- loss of one H atom from adsorbed CHCHCCHCHO to the Cu(111) surface, leaving CHCHCCHCO* and H*: harmonic transition-state theory on RPBE//rev-vdW-DF2 log10(k$_{f}$/s⁻¹) at 200 °C 6.5, log10(k$_{f}$/s⁻¹) at 300 °C 7.8, log10(k$_{f}$/s⁻¹) at 400 °C 8.6, common logarithm of the rate constant of the back reaction in s⁻¹ per site, at 300 °C and unit coverages 10.9
- the reaction Rh(EtCp)(chd)* → Rh(cyclo[CH2CHCHCHCHCH])(EtCp)* + H* on Rh(111), chd: 1,3-cyclohexadiene: harmonic transition-state theory on RPBE//rev-vdW-DF2 (remark: the reactant is unbound in this method, so this means little) log10(k$_{f}$/s⁻¹) at 200 °C 7.7, log10(k$_{f}$/s⁻¹) at 300 °C 8.6, log10(k$_{f}$/s⁻¹) at 400 °C 9.3
- the reaction CH3C(O)CCHC(CCH)CH(C)CH2* → CH2CH(C)C(CCH)CHC* + CH3CO* on Ru(10-15): harmonic transition-state theory on r²SCAN+rVV10//rev-vdW-DF2 (remark: the same calculation in rev-vdW-DF2 missed its lab check on barriers) log10(k$_{f}$/s⁻¹) at 200 °C 6.3, log10(k$_{f}$/s⁻¹) at 300 °C 7.5, log10(k$_{f}$/s⁻¹) at 400 °C 8.3, common logarithm of the rate constant of the back reaction in s⁻¹ per site, at 300 °C and unit coverages 7.0
- the reaction CoH(PF3)4* → Co(PF3)4* + H* on Al/Co-terminated CoAl(110): harmonic transition-state theory on optB88-vdW//rev-vdW-DF2 (remark: the same calculation in rev-vdW-DF2 missed its lab check on barriers) log10(k$_{f}$/s⁻¹) at 200 °C 11.3, log10(k$_{f}$/s⁻¹) at 300 °C 11.7, log10(k$_{f}$/s⁻¹) at 400 °C 11.9, common logarithm of the rate constant of the back reaction in s⁻¹ per site, at 300 °C and unit coverages -0.4, log10 of the reaction probability per gas-surface collision at 300 °C -0.3